DFT results

Q: What does MACE-MPA-0 (machine-learned potential) give for CaSn2Te3 in P-3m1?
A: The C44 is 31.66 GPa, the Poisson's ratio νH in the Hill approximation is 0.263, the longitudinal sound velocity vl (polycrystalline) is 3.454 km s⁻¹, the transverse acoustic velocity vT in polycrystalline form is 1.960 km s⁻¹ and the θD from the mean sound velocity is 201.7 K.